Task: estimate the rev-vdW-DF2 result for Ta2RuCo3Ni2 in Cmmm (remark: doubtful: it includes the strain energy of another functional's geometry).
Answer: energy relative to the composition-weighted average of Ta2RuCo5 and Ta2RuNi5 in their Cmmm forms 1.369 meV atom⁻¹